DFT results

According to HSE06+BSE, NaAuS (Cmcm) has a real part of the complex refractive index at 589 nm with excitonic effects of 2.683.